Q: What does the Bethe-Salpeter equation for an X-ray absorption spectrum (on r2SCAN's bands) give for TlNa2Cl3 (space group P-3m1) (remark: at one of Cl's 2 sites)?
A: The σ_abs at the first Cl K-edge XAS peak (BSE) is 0.10 Mb.

Task: estimate the the Bethe-Salpeter equation for an X-ray absorption spectrum (on r2SCAN's bands) result for TlHClF (space group Ima2).
Answer: σ_abs at the first Cl K-edge XAS peak (BSE) 0.20 Mb

Q: What does the Bethe-Salpeter equation for an X-ray absorption spectrum (on r2SCAN's bands) give for Ho2CCl2 (space group P-3m1)?
A: The σ_abs at the first Cl K-edge XAS peak (BSE) is 0.17 Mb.